First-principles data

1. a-InGaZnO (In:Ga:Zn = 1:1:4), H atom (neighbours Zn at 1.59 Å (which has 3 O); nearest O at 2.59 and 2.66 Å) at interstitial H (charge -1; as H on metal; nearest metals Zn at 1.6 Å, Ga at 2.2 Å, Ga at 2.6 Å, Ga at 3.0 Å and Zn at 3.1 Å): HSE06 on r²SCAN geometries (remark: such values missed their lab check, which had only other elements; a learned potential made the glass; usually not the lowest form at this charge; includes a lasting rearrangement of the glass) quadrupole coupling C_Q of ²H 0.070 MHz, field-gradient asymmetry η 0.08
2. a-InGaZnO (In:Ga:Zn = 3:2:1), H atom (neighbours In at 1.86 Å (which has 4 O), In at 2.17 Å (5 O); nearest O at 2.39 and 2.51 Å) at interstitial H (charge -1; as H on metal; nearest metals In at 1.9 Å, In at 2.2 Å, In at 2.7 Å, In at 2.8 Å and Ga at 2.9 Å): LAK on r²SCAN geometries (remark: such values missed their lab check, which had only other elements; a learned potential made the glass; usually not the lowest form at this charge) quadrupole coupling C_Q of ²H 0.042 MHz, field-gradient asymmetry η 0.40
3. amorphous indium zinc oxide with an atomic In:Zn ratio of 1:3, H atom (neighbours Zn at 1.63 Å (which has 4 O); nearest O at 2.31 and 2.48 Å; H at 1.30 Å) at two interstitial H from a split H2 (charge 0; as one H on metal and a hydroxyl; the metals nearest to either H are Zn at 1.6 Å, Zn at 2.3 Å, Zn at 2.4 Å, Zn at 2.4 Å and Zn at 2.6 Å): HSE06 on r²SCAN geometries (remark: such values missed their lab check, which had only other elements; a learned potential made the glass) quadrupole coupling C_Q of ²H 0.055 MHz, field-gradient asymmetry η 0.56
4. amorphous In-Ga-Zn oxide (In:Ga:Zn = 2:1:3), H atom (neighbours Zn at 1.74 Å (which has 4 O), In at 1.82 Å (5 O); nearest O at 2.49 and 2.52 Å) at interstitial H (charge -1; as H on metal; nearest metals Zn at 1.7 Å, In at 1.8 Å, Zn at 2.7 Å, Zn at 2.8 Å and Zn at 3.0 Å): r2SCAN meta-GGA (remark: such values missed their lab check, which had only other elements; a learned potential made the glass; usually not the lowest form at this charge; includes a lasting rearrangement of the glass) quadrupole coupling C_Q of ²H 0.076 MHz, field-gradient asymmetry η 0.01